{"formula": "amorphous Si₃N₄ with surface densities of 4.3 NH₂ and 4.3 NH per nm²", "case": "reaction Ru(tmm)(CO)3 → Ru(tmm)(CO)2* + CO (Ru(tmm)(CO)3 = tricarbonyl(trimethylenemethane)ruthenium) at a full inhibitor layer of CF3COOH (bound by CF3COOH + NH2* → C2O2F3* + NH3; 3.4 per nm²), less one molecule per cell,, 1.16 nm² cell, gas at 10 Pa", "xc": "transition-state theory on r2SCAN+rVV10", "remark": "not checked against measurements; an unconfirmed saddle; its edge-sharing tetrahedra may be unusually reactive; one patch of a glass that a learned potential made; the slab has a lower form; with estimated vibrations", "log₁₀ of the net reaction rate per surface site (s⁻¹) at 150 °C, side reactions ignored": -14.2, "log₁₀ of the net reaction rate per surface site (s⁻¹) at 250 °C, side reactions ignored": -11.5, "log₁₀ of the net reaction rate per surface site (s⁻¹) at 350 °C, side reactions ignored": -9.7}
{"formula": "alpha-quartz SiO2", "sg": "P3221", "case": "As on Si's site next to B on Si's site, charge -1, spin 1/2, about C1 symmetry, nucleus: B with 4 O at 1.45 to 1.49 Å, part of the defect, 2.9 Å from the atom with the most spin", "xc": "DD-PBE0 on HSE06 geometries", "remark": "this charge is never the stable one", "¹¹B isotropic HFCC [MHz]": -8.14, "dipolar hyperfine coupling T of ¹¹B (A∥ = a_iso + 2T) [MHz]": 1.84, "¹¹B quadrupolar coupling constant CQ [MHz]": -0.32, "integrated spin magnetization in the atom's Voronoi volume [electrons]": -0.002}
{"formula": "surface reaction NH₂NH_ads → NH₂N_ads + H_ads on single-crystal Mo(321)", "xc": "optB88-vdW//rev-vdW-DF2", "remark": "not checked against measurements", "energy of reaction with all species adsorbed separately [eV]": -0.63}
{"formula": "O at an interstitial site in amorphous InGaZnO₄ formed by cooling at 3 K/ps", "case": "at a site where it rests at charge 0 as a peroxide ion, with O bonded to Ga at 2.02 Å, In at 2.22 Å, and O bonded to In at 2.16 Å, In at 2.24 Å", "xc": "r2SCAN meta-GGA", "remark": "a learned potential made the glass; not checked against measurements, and a related check on crystals missed; one site in one model", "(0/−2) level relative to the valence band maximum [eV]": 0.68}
{"formula": "the gas-phase dissociative electron attachment e⁻ + ZrCl2(NH2)2 → ZrCl2(NH2) + NH2⁻", "xc": "ωB97M-V//ωB97X-D3(BJ)", "remark": "not checked against measurements", "Eth (thermochemical, 0 K) [eV]": 3.55}
{"formula": "gas-phase dissociation InMe2(nBu)⁺ → InMe(nBu) + CH3⁺", "xc": "ωB97M-V//ωB97X-D3(BJ)", "remark": "not checked against measurements", "dissociation energy D_0 [eV]": 5.00}
{"formula": "triclinic HfZrO₄ (hafnium zirconate)", "sg": "No. 2", "case": "point defect Cu_Zr, an ordered alloy", "xc": "DD-RSH-CAM", "nearest-neighbour Cu–O distance, charge state -3 [Å]": 2.05, "Cu displacement from the ideal lattice site, charge state -3 [Å]": 0.33}
{"formula": "CH3OH adsorbed on Ir(211)", "xc": "optB88-vdW//rev-vdW-DF2", "remark": "the same calculation in rev-vdW-DF2 missed its lab check on binding energies", "G_ads (harmonic), 10 Pa, 200 °C [eV]": 0.26, "G_ads (harmonic), 10 Pa, 300 °C [eV]": 0.49, "G_ads (harmonic), 10 Pa, 400 °C [eV]": 0.72}
{"formula": "the reaction N2H4* → 2 NH2* on Ru(0001) precovered with 11.8 O per nm²", "case": "1.02 nm² cell", "xc": "r2SCAN+rVV10//rev-vdW-DF2", "remark": "the same calculation in rev-vdW-DF2 missed its lab check on clean surfaces' barriers; the layer rearranges into a higher form than its reference, and a lower one may exist", "activation energy (Ea) relative to the adsorbed reactant state [eV]": 1.02, "reverse reaction barrier with respect to separately adsorbed products [eV]": 2.07, "transition-state energy relative to that on the clean surface, both referenced to the gas phase [eV]": 0.87}
{"formula": "wurtzite AlN with Ca on 16.7% of the cation sites and Ge on 16.7% of the cation sites", "case": "stress-free, one quasi-random Al32Ca8Ge8N48 cell", "xc": "r2SCAN meta-GGA", "c-axis longitudinal acoustic velocity with piezoelectric stiffening [km/s]": 9.13}
{"formula": "Si₀.₅Ge₀.₅(100) 2×1 with a single H bonded to each dimer atom", "case": "etch step (*Ge)(*Si)SiF2 + HF(g) + H2O(g) → (*Si)SiF3 + *GeH + H2O(g) (HF breaking the Si-Ge back bond, with H2O as the proton's relay; once the site has reacted with 1 HF), at a site where one Si atom starts bonded to F at 1.60, F at 1.60, Si at 2.35, Ge at 2.38 Å, 1.22 nm² cell", "xc": "transition-state theory on rev-vdW-DF2//r2SCAN+rVV10", "remark": "r2SCAN+rVV10 missed its lab check on barriers; a lower path may exist; one random arrangement of the alloy", "log10(k/s⁻¹) from the adsorbed state at 25 °C": -6.0, "log10(k/s⁻¹) from the adsorbed state at 250 °C": 1.3, "log10(k/s⁻¹) from the adsorbed state at 600 °C": 5.1}
{"formula": "polar orthorhombic hafnium dioxide", "sg": "No. 29", "case": "point defect C_O, in its lowest form at each charge", "xc": "HSE06 hybrid DFT", "remark": "not checked against measurements", "defect relaxation volume in charge state +1 at EF = E_VBM [Å^3]": 4.2, "defect relaxation volume in charge state +1 at EF = E_CBM [Å^3]": 5.6}
{"formula": "Al", "sg": "Fm-3m", "case": "open step along [11-2] on the (111) surface, unreconstructed, one layer high, from the vicinal (243) surface with terraces 8.5 Å wide", "xc": "r2SCAN+rVV10 on rescaled PBEsol geometries", "remark": "this method missed its lab check", "energy to form one repeat length of step edge [meV]": 517, "formation energy per unit length of step edge [meV/Å]": 106.0}
{"formula": "cubic CoSi₂ (cobalt disilicide)", "sg": "No. 225", "case": "free-standing (100) slab, 1.24 nm thick,, 9 atomic layers, both faces Si-terminated, with 7.1 Cl atoms/nm² adsorbed in an ordered layer on the top face, 300 K, current along [011]", "xc": "RPBE on rescaled r2SCAN geometries", "remark": "not checked against measurements", "ballistic electrical conductance per unit transverse length [G₀/nm]": 12.5, "ballistic conductance per unit area [×10¹⁵ S/m²]": 0.771, "ratio of ballistic conductance per cross-sectional area to that of the bulk": 0.984, "ratio of electrical conductivity to that of the bulk for a common constant relaxation time": 0.776, "ballistic conductance ratio G/G_clean (same crystallographic direction)": 0.904}
{"formula": "Cl_O in amorphous In-Ga oxide (In:Ga = 1:2)", "case": "at an O site originally bonded to Ga at 1.94 Å, Ga at 1.97 Å, In at 2.19 Å, Fermi level at the conduction band minimum, against ½Cl2 and ½O2", "xc": "HSE06 (relaxed in HSE06)", "remark": "a learned potential made the glass; not checked against measurements; one site in one model; includes a lasting rearrangement of the glass", "E^f (q = -1) [eV]": 2.79}
{"formula": "NaCl-type AlN with 12.5% Ca and 12.5% Zr substitution on the cation sublattice", "case": "stress-free, one quasi-random Al36Ca6Zr6N48 cell", "xc": "r2SCAN+rVV10", "cell volume normalized per cation site [Å^3]": 19.20}